Relaxed structures from a DFT study of these cases:
- an O vacancy with added 2 H near the interface of HfO2/SiO2 on Si0.75Ge0.25(001) strained to Si
- an O vacancy near the interface of HfO2/SiO2 on Si0.75Ge0.25(001) strained to Si

They can include metastable forms and reference structures, such as a clean host or a free molecule. Learned potentials proposed many of the starting structures, and made any amorphous part.

A periodic cell (Ge22H5Hf33O130Si100, charge +1), relaxed in r2SCAN:
290
Lattice="10.8885 0 0 0 10.8885 0 1.0626 -0.3853 38.1647" pbc="T T T"
O 2.849 2.778 0.101
O 8.319 8.147 0.148
Si 4.057 3.875 0.213
Si 9.485 9.282 0.191
Si 1.601 1.759 0.323
Si 2.009 7.068 0.282
Si 4.081 9.402 0.271
Si 7.214 6.988 0.395
Si 7.513 1.814 0.476
Si 9.156 3.585 0.477
Ge 2.839 0.068 1.54
Si 0.257 8.152 1.492
Si 8.526 0.066 1.63
Si 5.689 2.79 1.601
Si 3.081 5.52 1.634
Ge 5.598 8.193 1.627
Ge 8.315 5.398 1.732
Ge 0.074 2.766 1.764
Si 4.308 1.391 2.927
Si 9.821 6.804 2.949
Ge 1.568 4.224 2.986
Si 1.53 9.533 2.964
Ge 7.029 9.63 2.959
Si 6.925 4.104 3.13
Si 4.344 6.819 3.104
Si 9.774 1.305 3.172
Ge 8.414 8.174 4.34
Si 5.625 0.06 4.37
Si 8.355 2.727 4.426
Ge 2.944 2.751 4.351
Si 0.212 5.52 4.428
Si 2.921 8.213 4.367
Si 0.269 -0.033 4.466
Si 5.661 5.487 4.51
Si 1.576 6.864 5.749
Si 1.6 1.381 5.794
Si 6.99 1.38 5.753
Si 4.272 4.117 5.778
Si 9.745 4.112 5.77
Si 7.053 6.848 5.813
Si 9.751 9.53 5.768
Si 4.295 9.568 5.758
Ge 8.371 0.014 7.142
Ge 5.625 2.732 7.148
Si 2.973 0.055 7.163
Si 0.221 2.747 7.152
Ge 2.92 5.492 7.161
Si 8.423 5.491 7.164
Si 5.672 8.22 7.154
Ge 11.075 8.155 7.171
Si 9.754 1.387 8.521
Si 1.55 4.117 8.541
Ge 7.016 4.143 8.532
Si 4.329 6.849 8.524
Ge 1.572 9.578 8.537
Si 4.305 1.378 8.58
Si 9.728 6.813 8.602
Si 7.021 9.548 8.564
Si 5.699 0.041 9.94
Si 11.047 0.011 9.925
Ge 8.377 2.716 9.947
Si 2.958 2.8 9.899
Si 5.653 5.511 9.929
Si 11.107 5.458 9.952
Ge 2.969 8.187 9.952
Si 8.368 8.198 9.96
Si 1.569 1.404 11.137
Si 9.718 4.124 11.287
Si 4.312 4.162 11.305
Si 1.566 6.823 11.323
Si 6.993 6.851 11.31
Si 4.382 9.563 11.286
Si 7.008 1.371 11.385
Si 9.691 9.562 11.375
Ge 3 0.117 12.559
Ge 11.066 2.642 12.569
Si 5.676 2.806 12.715
Si 2.983 5.534 12.694
Ge 8.351 5.484 12.715
Si 11.119 8.203 12.697
Si 8.32 0.01 12.821
Ge 5.66 8.197 12.789
Ge 1.585 4.059 13.873
Si 1.674 9.601 13.91
Si 4.318 1.439 13.997
Si 9.774 1.318 14.093
Si 9.785 6.842 14.077
Si 6.998 4.109 14.17
Si 4.212 6.882 14.205
Ge 7.007 9.549 14.368
Si 0.547 0.164 15.329
Si 2.67 2.478 15.284
Si 8.711 2.962 15.347
Si 10.946 5.194 15.275
Si 3.192 8.677 15.43
Si 5.835 5.744 15.462
Si 8.268 7.822 15.643
O 1.59 1.357 15.75
O 9.827 4.096 15.803
O 7.072 6.742 15.846
Si 5.173 9.911 15.988
H 0.826 5.798 16.378
O 3.05 3.317 16.603
H 4.96 0.295 16.723
O 8.169 2.191 16.674
O 11.161 10.239 16.725
O 2.332 8.515 16.845
O 5.121 5.414 16.885
H 5.714 8.97 17.024
O 8.876 8.059 17.142
Si 1.218 9.338 17.721
O 6.462 3.542 18.043
Si 7.846 2.709 18.182
Si 2.581 3.383 18.161
O 1.056 3.976 18.25
O 10.026 5.907 18.167
Si 5.313 4.652 18.297
Si 9.738 7.485 18.411
O 11.141 8.284 18.464
O 9.216 3.465 18.655
O 2.674 1.897 18.756
O 3.821 4.226 18.806
Si 10.489 4.488 18.837
O 1.98 10.258 18.807
O 7.433 1.488 19.125
O 5.955 5.573 19.457
Si 2.062 0.737 19.691
O 8.933 7.702 19.82
O 11.441 1.237 20.041
O 6.651 10.055 20.142
Si 7.516 0.529 20.418
O 10.713 4.737 20.4
O 9.113 0.241 20.588
O 2.922 0.541 21.034
Si 6.385 5.178 20.978
Si 10.376 1.01 21.215
O 7.824 4.507 21.23
Si 9.168 7.974 21.412
Hf 5.985 8.787 21.483
O 5.275 4.144 21.59
O 6.384 6.648 21.679
O 10.356 8.928 21.73
O 7.062 1.196 21.807
O 3.238 5.733 21.821
O 10.024 2.399 22.049
Hf 9.698 4.443 22.013
O 4.136 8.205 22.031
O 7.84 8.569 22.243
O 2.848 3.114 22.317
O 9.3 6.563 22.258
O 1.538 7.676 22.303
Si 3.879 4.343 22.35
O 11.023 0.255 22.495
Si 3.001 7.162 22.528
O 5.369 10.265 22.739
Hf 3.143 1.009 22.953
O 11.281 4.794 23.309
Hf 0.68 9.208 23.28
O 2.569 9.931 23.446
Hf 7.565 6.626 23.517
Hf 6.568 0.829 23.7
O 4.893 1.939 23.746
O 1.579 1.791 23.886
O 3.828 4.577 24.007
O 6.458 4.989 23.978
Hf 10.425 1.515 24.121
O 8.848 4.843 24.114
O 8.399 1.964 24.161
O 3.333 7.186 24.202
O 5.862 7.599 24.207
Hf 1.834 3.805 24.334
Hf 4.421 9.175 24.293
O 11.452 7.805 24.816
Hf 10.419 6.011 24.9
O 10.625 10.578 24.893
O 8.724 7.437 24.958
Hf 5.023 5.899 25.145
O 6.207 10.127 25.052
O 3.702 0.314 25.211
Hf 7.489 3.585 25.175
O 10.99 3.05 25.416
O 1.369 5.457 25.628
O 6.572 1.65 25.705
Hf 4.53 2.178 25.881
O 2.705 2.988 26.057
O 5.573 3.989 26.089
Hf 2.142 7.295 26.17
O 3.701 8.751 26.191
O 6.691 6.247 26.479
O 3.746 6.003 26.668
O 8.59 9.749 26.684
O 9.781 5.972 26.774
Hf 6.805 -0.269 26.919
Hf 10.508 10.399 26.949
O 1.443 0.755 27.009
Hf 8.286 7.567 26.951
O 1.266 9.097 27.026
O 7.984 3.734 27.066
Hf 3.005 10.453 27.063
O 9.912 1.432 27.19
Hf 0.926 2.694 27.317
O 4.678 0.867 27.509
O 6.484 8.789 27.716
Hf 6.498 4.895 28.052
O 1.929 6.879 28.23
O 9.96 7.923 28.183
O 7.253 1.11 28.35
O 10.378 3.89 28.363
Hf 8.864 2.472 28.535
O 2.231 3.767 28.479
O 4.893 3.645 28.612
Hf 3.366 5.45 28.652
O 8.011 6.15 28.709
Hf 9.944 5.832 28.912
O 5.212 6.365 29.006
O 2.758 9.697 29.022
O 10.608 10.313 29.033
Hf 0.822 8.491 29.135
Hf 5.586 1.858 29.36
O 0.913 1.845 29.508
Hf 5.756 8.305 29.548
O 7.287 3.447 29.561
O 5.395 10.457 29.813
O 3.719 1.483 30.057
O 11.056 6.918 30.277
O 9.264 1.858 30.433
Hf 2.347 2.946 30.358
O 2.892 5.092 30.54
O 7.374 8.187 30.526
Hf 10.888 0.469 30.742
Hf 3.592 10.337 30.674
O 9.527 4.644 30.896
O 4.391 8.445 31.047
O 0.914 9.342 31.044
O 5.843 2.479 31.396
Hf 7.918 3.221 31.549
O 1.937 0.837 31.762
O 1.046 3.667 31.812
Si 10.567 4.483 32.112
Si 7.7 8.388 32.095
O 3.493 3.361 32.229
O 7.065 4.907 32.23
Hf 11.153 7.847 32.291
O 9.872 0.072 32.437
O 2.382 7.192 32.419
O 9.161 7.827 32.369
O 7.449 9.935 32.471
Hf 2.503 5.164 32.612
Si 4.823 2.58 32.668
O 7.798 1.69 32.797
O 11.222 5.793 32.782
O 6.488 7.572 32.91
O 3.205 9.818 32.859
Si 8.398 0.227 33.078
Si 2.741 0.456 33.147
O 4.253 1.101 33.055
O 4.713 5.922 33.099
Hf 4.045 7.932 33.11
O 9.747 3.567 33.215
Si 6.363 5.919 33.24
O 5.434 3.304 34
O 11.198 8.701 34.088
O 1.919 0.764 34.469
O 2.423 5.17 34.581
O 8.254 0.044 34.705
O 7.176 5.822 34.657
Si 9.969 3.418 34.87
O 3.408 7.588 34.976
O 11.496 2.87 35.218
O 8.782 2.491 35.425
O 9.63 4.896 35.421
O 9.254 7.455 35.405
O 3.48 2.532 35.494
Si 5.107 2.785 35.523
Si 10.755 8.121 35.514
Si 1.948 1.951 35.579
Si 8.483 6.045 35.605
Si 2.43 6.426 35.592
Si 7.797 1.223 35.706
O 6.185 1.553 35.675
O 11.815 6.961 35.899
O 5.443 3.785 36.777
O 10.811 9.204 36.764
O 1.854 1.267 37.051
O 2.848 5.856 37.067
O 7.872 5.974 37.115
O 8.118 0.758 37.217
H 5.799 9.593 37.234
H 10.732 3.652 37.336
O 4.029 7.919 37.972

A periodic cell (Ge22H5Hf33O130Si100, charge -1), relaxed in r2SCAN:
290
Lattice="10.8885 0 0 0 10.8885 0 1.0626 -0.3853 38.1647" pbc="T T T"
O 2.835 2.773 0.101
O 8.299 8.147 0.136
Si 4.046 3.866 0.225
Si 9.473 9.274 0.191
Si 1.588 1.753 0.333
Si 1.991 7.058 0.286
Si 4.058 9.397 0.281
Si 7.198 6.986 0.395
Si 7.497 1.805 0.484
Si 9.135 3.577 0.487
Ge 2.817 0.062 1.547
Si 0.234 8.138 1.494
Si 8.51 0.055 1.631
Si 5.67 2.775 1.609
Si 3.062 5.512 1.637
Ge 5.578 8.184 1.625
Ge 8.29 5.395 1.733
Ge 0.056 2.757 1.767
Si 4.283 1.381 2.939
Ge 1.545 4.218 2.994
Si 9.795 6.796 2.96
Si 1.504 9.524 2.968
Ge 7.008 9.62 2.963
Si 6.902 4.097 3.134
Si 4.321 6.814 3.108
Si 9.752 1.298 3.175
Ge 8.386 8.165 4.345
Si 5.599 0.045 4.371
Ge 2.916 2.742 4.355
Si 8.329 2.718 4.427
Si 0.186 5.512 4.432
Si 2.895 8.205 4.368
Si 0.241 -0.043 4.468
Si 5.633 5.478 4.511
Si 1.569 1.373 5.8
Si 6.956 1.374 5.753
Si 4.238 4.113 5.783
Si 9.716 4.102 5.778
Si 7.022 6.837 5.821
Si 1.547 6.859 5.754
Si 9.721 9.525 5.774
Si 4.267 9.555 5.766
Ge 8.334 0.008 7.136
Ge 5.588 2.724 7.142
Si 2.944 0.047 7.163
Si 11.076 2.736 7.158
Ge 2.883 5.486 7.161
Si 8.387 5.477 7.169
Si 5.635 8.2 7.164
Ge 11.047 8.151 7.169
Si 9.711 1.376 8.527
Si 1.516 4.11 8.548
Ge 6.974 4.126 8.539
Si 4.292 6.825 8.544
Ge 1.545 9.573 8.54
Si 4.265 1.38 8.584
Si 9.698 6.805 8.598
Si 6.984 9.543 8.561
Si 5.663 0.039 9.929
Si 11.009 0.004 9.911
Si 2.916 2.798 9.903
Si 11.061 5.448 9.95
Si 5.606 5.474 9.944
Si 8.334 8.188 9.943
Ge 8.33 2.705 9.951
Ge 2.933 8.179 9.954
Si 1.516 1.402 11.135
Si 9.665 4.119 11.294
Si 1.526 6.809 11.323
Si 6.959 6.835 11.289
Si 4.343 9.573 11.28
Si 6.971 1.348 11.4
Si 4.28 4.119 11.355
Si 9.665 9.547 11.357
Ge 2.923 0.109 12.505
Ge 11.009 2.654 12.553
Si 2.94 5.537 12.695
Ge 8.294 5.478 12.709
Ge 5.654 8.205 12.737
Si 11.059 8.176 12.687
Si 8.303 -0.024 12.805
Si 5.631 2.74 12.765
Ge 1.527 4.07 13.873
Si 1.606 9.598 13.87
Si 4.256 1.331 14.069
Si 9.715 1.323 14.087
Si 9.709 6.847 14.098
Si 6.936 4.113 14.18
Si 4.2 6.931 14.158
Ge 7.005 9.518 14.36
Si 2.602 2.496 15.217
Si 10.89 5.2 15.237
Si 0.5 0.167 15.301
Si 3.225 8.778 15.346
Si 8.65 2.968 15.357
Si 5.771 5.779 15.447
Si 5.022 10.423 15.399
O 1.531 1.365 15.717
Si 8.216 7.823 15.66
O 9.785 4.091 15.793
O 7.018 6.744 15.893
H 0.799 5.805 16.323
O 3.016 3.296 16.557
O 8.094 2.214 16.683
O 11.158 10.235 16.704
H 5.256 -0.03 16.804
O 4.96 5.489 16.823
O 2.451 8.656 16.815
O 8.856 8.063 17.155
Si 1.25 9.356 17.683
O 6.333 3.612 17.858
Si 2.533 3.363 18.104
O 10.011 5.879 18.082
Si 7.701 2.781 18.175
O 0.985 3.906 18.186
Si 5.205 4.733 18.241
Si 9.78 7.457 18.367
O 11.206 8.219 18.353
O 9.125 3.478 18.628
O 2.664 1.882 18.715
O 3.726 4.249 18.761
Si 10.431 4.455 18.764
O 1.927 10.258 18.839
O 7.295 1.52 19.088
O 5.788 5.688 19.393
Si 2.057 0.754 19.687
O 9.066 7.627 19.832
H 7.076 3.894 20.02
O 0.567 1.292 20.057
O 6.703 10.037 20.129
O 10.668 4.734 20.323
Si 7.485 0.565 20.376
O 9.101 0.354 20.53
Si 6.49 5.029 20.807
O 2.93 0.57 21.025
Si 10.37 1.06 21.208
Si 9.312 7.972 21.413
Hf 6.055 8.694 21.423
O 6.367 6.624 21.528
O 5.329 4.156 21.629
O 10.438 9.028 21.634
O 7.048 1.22 21.78
O 7.892 4.864 21.8
O 3.251 5.727 21.84
Hf 9.848 4.487 22.045
O 10.045 2.446 22.061
O 4.172 8.218 22.064
O 7.923 8.486 22.18
O 2.895 3.134 22.348
O 1.577 7.698 22.278
Si 3.943 4.358 22.364
O 9.591 6.652 22.376
O 11.007 0.296 22.494
Si 3.031 7.162 22.523
O 5.479 10.203 22.713
Hf 3.169 1.034 22.945
Hf 0.726 9.238 23.242
O 11.396 4.836 23.307
Hf 7.601 6.453 23.286
O 2.606 9.954 23.423
Hf 6.6 0.805 23.667
O 4.936 1.922 23.733
O 1.612 1.809 23.882
O 3.892 4.577 24.034
Hf 10.459 1.524 24.129
O 6.519 4.935 24.081
O 5.901 7.526 24.114
O 8.434 1.895 24.163
O 8.968 4.743 24.164
O 3.345 7.181 24.2
Hf 4.492 9.125 24.222
Hf 1.899 3.821 24.357
Hf 10.432 6.058 24.847
O 11.48 7.85 24.791
O 8.668 7.334 24.896
O 10.685 10.588 24.893
O 6.212 10.108 25.051
O 3.707 0.351 25.207
Hf 7.564 3.549 25.184
Hf 5.093 5.913 25.16
O 11.041 3.048 25.426
O 1.381 5.483 25.629
O 6.606 1.633 25.697
Hf 4.575 2.184 25.863
O 2.747 2.996 26.078
Hf 2.174 7.307 26.143
O 3.739 8.759 26.146
O 5.625 3.978 26.166
O 6.668 6.288 26.543
O 8.623 9.731 26.633
O 3.77 6.008 26.666
O 9.813 6.003 26.747
Hf 6.853 -0.262 26.89
Hf 8.307 7.542 26.873
Hf 10.539 10.385 26.935
O 1.468 0.754 27.022
O 1.306 9.105 27.015
Hf 3.048 10.46 27.02
O 8.024 3.74 27.085
O 9.929 1.423 27.183
Hf 0.959 2.693 27.311
O 4.704 0.888 27.508
O 6.495 8.829 27.721
Hf 6.515 4.887 28.062
O 1.952 6.891 28.223
O 9.998 7.946 28.153
O 7.279 1.107 28.35
O 10.405 3.894 28.357
Hf 8.895 2.471 28.53
O 2.248 3.785 28.477
Hf 3.391 5.468 28.64
O 4.903 3.668 28.681
O 8.05 6.137 28.705
Hf 9.977 5.851 28.868
O 5.229 6.383 29.024
O 2.801 9.693 29.003
O 10.639 10.324 29.03
Hf 0.852 8.496 29.115
Hf 5.605 1.848 29.36
O 0.939 1.857 29.517
Hf 5.774 8.322 29.534
O 7.31 3.43 29.568
O 5.411 10.479 29.839
O 3.732 1.487 30.063
Hf 2.377 2.966 30.346
O 11.066 6.934 30.268
O 9.291 1.854 30.436
O 2.892 5.117 30.537
O 7.391 8.197 30.518
Hf 10.914 0.476 30.734
Hf 3.595 10.341 30.664
O 9.547 4.633 30.901
O 0.958 9.347 31.035
O 4.412 8.457 31.052
O 5.87 2.466 31.409
Hf 7.943 3.219 31.54
O 1.957 0.837 31.77
O 1.073 3.666 31.818
Si 10.591 4.481 32.11
Si 7.72 8.392 32.084
O 3.526 3.378 32.216
O 7.081 4.905 32.226
Hf 11.173 7.853 32.27
O 9.898 0.063 32.436
O 2.398 7.203 32.42
O 9.18 7.832 32.36
O 7.471 9.937 32.472
Hf 2.522 5.172 32.599
Si 4.844 2.588 32.67
O 7.834 1.693 32.801
O 11.244 5.798 32.77
O 6.512 7.574 32.904
O 3.23 9.826 32.874
Si 8.426 0.227 33.075
O 4.263 1.12 33.079
O 4.732 5.929 33.091
Hf 4.064 7.94 33.101
Si 2.759 0.461 33.152
O 9.777 3.57 33.224
Si 6.381 5.921 33.23
O 5.444 3.315 34.008
O 11.205 8.7 34.079
O 1.927 0.766 34.471
O 2.442 5.171 34.573
O 8.275 0.044 34.705
O 7.189 5.822 34.65
Si 9.985 3.421 34.876
O 3.428 7.587 34.974
O 11.51 2.874 35.229
O 8.797 2.491 35.427
O 9.639 4.897 35.428
O 9.264 7.452 35.398
O 3.49 2.528 35.5
Si 5.116 2.784 35.526
Si 10.766 8.119 35.505
Si 1.957 1.948 35.585
Si 8.49 6.044 35.604
Si 2.446 6.427 35.584
Si 7.81 1.223 35.702
O 6.197 1.553 35.664
O 11.829 6.961 35.886
O 5.446 3.774 36.788
O 10.812 9.194 36.763
O 1.854 1.257 37.052
O 2.85 5.851 37.062
O 7.867 5.975 37.108
O 8.118 0.756 37.214
H 5.772 9.589 37.241
H 10.707 3.635 37.342
O 4.003 7.918 37.976

A periodic cell (Ge22H5Hf33O130Si100, charge -1), relaxed in r2SCAN:
290
Lattice="10.8885 0 0 0 10.8885 0 1.0626 -0.3853 38.1647" pbc="T T T"
O 2.888 2.749 0.098
O 8.362 8.113 0.146
Si 4.087 3.857 0.216
Si 9.516 9.26 0.194
Si 1.635 1.736 0.334
Si 2.042 7.048 0.284
Si 4.127 9.372 0.267
Si 7.245 6.967 0.407
Si 7.545 1.791 0.48
Si 9.196 3.558 0.481
Ge 2.885 0.043 1.528
Si 0.299 8.137 1.488
Si 8.569 0.045 1.627
Si 5.73 2.776 1.601
Si 3.12 5.501 1.631
Ge 5.643 8.177 1.633
Ge 8.359 5.377 1.726
Ge 0.118 2.748 1.771
Si 4.358 1.363 2.921
Si 9.872 6.777 2.946
Ge 1.62 4.201 2.991
Si 1.585 9.509 2.959
Ge 7.084 9.605 2.963
Si 6.978 4.079 3.13
Si 4.395 6.794 3.102
Si 9.825 1.278 3.17
Ge 3.002 2.725 4.343
Ge 8.474 8.149 4.334
Si 5.682 0.036 4.36
Si 8.411 2.701 4.419
Si 0.27 5.5 4.422
Si 2.979 8.19 4.359
Si 5.719 5.465 4.504
Si 0.33 10.832 4.457
Si 7.048 1.353 5.743
Si 1.641 6.84 5.741
Si 1.665 1.354 5.787
Si 4.332 4.092 5.771
Si 9.81 4.082 5.763
Si 7.119 6.819 5.809
Si 4.363 9.537 5.751
Si 9.82 9.503 5.76
Si 3.05 0.032 7.147
Ge 8.439 -0.01 7.118
Si 0.291 2.721 7.141
Ge 5.691 2.708 7.13
Ge 2.986 5.472 7.145
Si 5.741 8.188 7.147
Si 8.492 5.46 7.152
Ge 0.265 8.135 7.155
Si 9.827 1.351 8.505
Si 1.629 4.091 8.529
Ge 7.09 4.102 8.521
Si 4.408 6.808 8.523
Ge 1.667 9.548 8.519
Si 7.101 9.521 8.545
Si 4.378 1.359 8.57
Si 9.815 6.779 8.579
Si 5.787 0.02 9.91
Si 11.138 -0.018 9.881
Ge 8.454 2.683 9.928
Si 3.039 2.787 9.882
Si 0.297 5.428 9.934
Si 5.731 5.459 9.917
Ge 3.062 8.162 9.939
Si 8.461 8.165 9.92
Si 1.645 1.381 11.103
Si 4.412 4.11 11.329
Si 9.796 4.089 11.272
Si 1.664 6.784 11.302
Si 7.095 6.805 11.265
Si 4.483 9.55 11.266
Si 9.811 9.515 11.322
Si 7.101 1.328 11.377
Ge 3.069 0.107 12.47
Ge 11.149 2.629 12.529
Si 5.77 2.74 12.734
Ge 8.43 5.445 12.687
Si 3.086 5.525 12.683
Si 11.206 8.148 12.664
Ge 5.81 8.175 12.718
Si 8.456 -0.052 12.754
Ge 1.683 4.034 13.842
Si 1.772 9.575 13.827
Si 4.408 1.336 14.033
Si 9.855 1.284 14.049
Si 9.87 6.79 14.065
Si 7.077 4.088 14.175
Si 4.362 6.908 14.155
Ge 7.207 9.481 14.313
Si 0.655 0.14 15.244
Si 2.751 2.477 15.211
Si 11.04 5.134 15.213
Si 8.788 2.911 15.333
Si 3.47 8.836 15.264
Si 5.256 10.443 15.313
Si 5.925 5.757 15.464
Si 8.4 7.768 15.625
O 1.671 1.344 15.675
O 9.94 4.015 15.753
O 7.164 6.738 15.897
H 0.976 5.719 16.287
O 3.13 3.259 16.575
O 11.322 10.2 16.641
H 5.452 -0.035 16.732
O 8.227 2.169 16.677
O 2.828 8.897 16.787
O 5.129 5.453 16.856
O 9.109 7.968 17.096
Si 1.473 9.342 17.576
O 0.732 7.958 17.92
O 6.669 3.758 17.965
O 10.196 5.716 17.983
Si 2.699 3.279 18.14
Si 7.92 2.751 18.172
Si 10.165 7.318 18.172
O 1.198 3.891 18.334
Si 5.391 4.703 18.27
O 2.726 1.773 18.699
O 9.352 3.35 18.664
O 3.965 4.089 18.778
Si 10.606 4.392 18.847
O 1.867 10.188 18.89
O 7.317 1.644 19.154
O 5.893 5.676 19.456
Si 2.011 0.716 19.689
O 9.839 7.593 19.712
O 11.415 1.308 20.015
O 6.524 10.232 20.153
Si 7.434 0.658 20.434
O 10.681 4.76 20.401
O 9.044 0.376 20.515
H 7.846 8.29 20.629
O 2.843 0.546 21.043
Si 6.325 5.309 20.989
O 7.745 4.575 21.149
Si 9.18 7.913 21.138
Si 10.314 1.107 21.173
Hf 5.894 8.938 21.508
O 5.209 4.3 21.619
O 6.278 6.791 21.692
O 3.099 5.834 21.815
O 7.001 1.26 21.858
O 9.955 2.484 22.027
Hf 9.591 4.542 22.01
O 9.896 9.004 22.015
O 9.037 6.639 22.19
O 1.411 7.842 22.189
O 4.063 8.286 22.178
O 2.821 3.17 22.293
Si 3.785 4.45 22.331
O 10.927 0.306 22.441
Si 2.843 7.262 22.533
O 4.971 10.527 22.767
Hf 3.137 1.008 22.943
O 7.193 8.981 22.887
O 11.251 4.904 23.275
Hf 11.384 9.26 23.3
O 2.383 10.007 23.514
Hf 7.354 7.005 23.558
Hf 6.469 0.785 23.724
O 1.51 1.844 23.84
O 4.857 2.028 23.831
O 3.745 4.663 23.986
O 6.497 5.171 24.03
Hf 10.349 1.57 24.069
O 8.894 4.676 24.125
O 8.32 1.941 24.172
O 3.092 7.241 24.207
Hf 1.764 3.834 24.292
Hf 4.249 9.225 24.298
O 5.618 7.612 24.453
O 11.312 7.798 24.799
O 10.533 -0.248 24.886
Hf 10.302 5.968 24.936
O 8.637 7.399 25.034
Hf 7.437 3.603 25.133
O 6.024 10.131 25.096
Hf 4.936 5.871 25.196
O 3.585 0.367 25.255
O 10.93 3.081 25.396
O 6.518 1.622 25.741
O 1.256 5.455 25.669
Hf 4.47 2.188 25.906
O 2.644 3.028 26.04
O 5.517 3.997 26.078
Hf 2.007 7.32 26.14
O 3.543 8.782 26.205
O 6.596 6.258 26.59
O 3.629 6.033 26.687
O 8.507 9.745 26.692
O 9.694 5.97 26.834
Hf 6.71 -0.261 26.918
Hf 10.41 10.443 26.931
O 1.355 0.791 27.034
Hf 8.19 7.554 27.019
O 1.126 9.115 27.037
O 7.904 3.724 27.059
Hf 2.913 10.48 27.075
O 9.842 1.473 27.18
Hf 0.858 2.737 27.275
O 4.621 0.835 27.541
O 6.412 8.791 27.756
Hf 6.426 4.873 28.075
O 1.817 6.9 28.245
O 9.84 7.909 28.269
O 7.194 1.088 28.38
O 10.312 3.888 28.386
Hf 8.788 2.48 28.525
O 2.162 3.782 28.481
O 4.828 3.597 28.602
Hf 3.256 5.492 28.646
O 7.933 6.11 28.785
Hf 9.87 5.824 28.951
O 5.114 6.351 29.041
O 2.661 9.699 29.033
O 10.513 10.333 29.036
Hf 11.608 8.503 29.135
Hf 5.522 1.831 29.367
O 0.858 1.853 29.547
O 7.22 3.434 29.582
Hf 5.684 8.287 29.566
O 5.315 10.434 29.849
O 3.653 1.467 30.08
O 11.001 6.912 30.313
O 9.196 1.857 30.441
Hf 2.301 2.95 30.352
O 7.306 8.181 30.55
O 2.824 5.095 30.553
Hf 10.821 0.479 30.739
Hf 3.503 10.32 30.681
O 9.477 4.624 30.934
O 4.308 8.424 31.062
O 11.733 9.343 31.051
O 5.795 2.455 31.411
Hf 7.864 3.203 31.551
O 1.886 0.814 31.791
O 1.008 3.655 31.833
Si 10.526 4.462 32.139
Si 7.651 8.388 32.11
O 3.457 3.359 32.238
O 7.027 4.9 32.249
Hf 11.106 7.833 32.288
O 2.33 7.18 32.444
O 9.111 7.832 32.388
O 9.827 0.08 32.456
O 7.402 9.936 32.488
Hf 2.453 5.152 32.615
Si 4.778 2.568 32.68
O 7.751 1.69 32.828
O 11.175 5.777 32.806
O 6.445 7.571 32.937
O 3.165 9.806 32.888
Si 8.355 0.227 33.092
O 4.204 1.099 33.089
O 4.681 5.914 33.118
Hf 4.002 7.92 33.115
Si 2.697 0.443 33.167
O 9.727 3.539 33.249
Si 6.329 5.914 33.257
O 5.406 3.289 34.01
O 11.174 8.685 34.095
O 1.89 0.749 34.5
O 2.396 5.152 34.592
O 8.224 0.031 34.721
O 7.156 5.817 34.672
Si 9.953 3.401 34.896
O 3.378 7.578 34.992
O 11.481 2.856 35.249
O 9.61 4.881 35.443
O 9.238 7.443 35.418
O 3.464 2.526 35.514
O 8.768 2.474 35.459
Si 5.091 2.774 35.533
Si 10.743 8.104 35.52
Si 1.935 1.938 35.603
Si 8.464 6.033 35.617
Si 2.41 6.408 35.6
Si 7.779 1.207 35.727
O 6.168 1.541 35.696
O 11.793 6.938 35.914
O 5.446 3.781 36.776
O 10.817 9.193 36.764
O 1.863 1.248 37.074
O 2.845 5.84 37.073
O 7.864 5.965 37.132
O 8.111 0.733 37.233
H 5.847 9.555 37.227
H 10.773 3.628 37.343
O 4.082 7.882 37.963
